compound & system & functional & remark & segregation energy from the film's middle (negative if favorable) [eV per Be] \\
\hline
vacuum-separated Hf$_{0.5}$Zr$_{0.5}$O$_2$ ($\bar{1}$11) slab containing 6 cation layers and constructed from the monoclinic structure (space group P21/c) & Hf/Zr alternate-plane ordering, clean, 1 Be-for-Hf substitution and 1 V_O per 44 Å² surface unit cell, dopants in the subsurface cation plane (second from the surface) & PBEsol on r²SCAN+rVV10 geometries & the same calculation in r2SCAN+rVV10 missed its lab check; includes a move of the O vacancy to the surface & -0.575 \\